Simulation summary

[r2SCAN+rVV10] RbK2Br3 in I4/mmm, no. 139: modulus of rigidity = 8 GPa, E-modulus = 22 GPa
[DFT-r2SCAN] ThCr2Si2-type SrPd2Sb2 in I4/mmm: modulus of rigidity = 14 GPa, E-modulus = 40 GPa
[DFT-PBE] MgBeSi3C4 in P3m1, no. 156: modulus of rigidity = 156 GPa, E-modulus = 363 GPa
[DFT-r2SCAN] OsRhBeSi in I4/mmm: modulus of rigidity = 136 GPa, E-modulus = 349 GPa